First-principles data

| crystal | case | method | Voronoi spin population of the atom [electrons] | atomic d spin population ρd (PAW sphere) [electrons] |
|---|---|---|---|---|
| monoclinic HfO₂ | Hf-site W complexed with a vacant O site (W_Hf–Va_O), charge +1, spin 1/2, on the O site with 4 Hf at a mean 2.20 Å, about C1 symmetry, nucleus: Hf with 7 O at 2.03 to 2.25 Å, 3.34 Å from the atom with the most spin | HSE | 0.001 | 0.001 |